DFT results

We ran r²SCAN on tetragonal CrO [P42/mmc, no. 131] (-1.6% biaxial strain parallel to (001)) and found that its highest spin moment of any atom is 3.375 Bohr magnetons, its elastic strain energy is 3.612 meV atom⁻¹ and its average in-plane stress (σ_xx + σ_yy)/2 (tensile > 0) is -2.886 GPa.

When Cs2K4Ni2O5 [P42/mnm] is calculated with PBE+U, the highest spin moment of any atom is 1.590 Bohr magnetons.

When tetragonal CoCsF4Li [P4/mmm, no. 123] (P = 4.5 GPa) is calculated with PBEsol+U, the highest spin moment of any atom is 2.716 Bohr magnetons.

We ran r²SCAN on orthorhombic Cl6MnPb [Pmma, no. 51] (cell parameters taken from PbTiCl6) and found that its highest spin moment of any atom is 3.822 Bohr magnetons.